DFT results

- monoclinic KHoW: HSE06 (remark: 4f levels left out) calculated band gap 5.2 eV
- CsAgAu₂S₂ in Cmcm, No. 63: DD-r²SCANH with spin-orbit coupling calculated band gap 3.6 eV
- BaMgSiSe₄ in Ama2, No. 40: HSE06 calculated band gap 3.4 eV
- Mg₂VB₆ in R3̄m, No. 166: r²SCAN calculated band gap 0.0 eV